First-principles data

1. Ni at the Σ13 (431)[-111] symmetric tilt grain boundary in fcc Cu, substituting for Cu 2.2 Å from the boundary plane, one solute atom per 0.98 nm²: r²SCAN (remark: this method missed its lab check) impurity segregation energy with respect to the substitutional position in bulk Cu (negative = attractive) 0.06 eV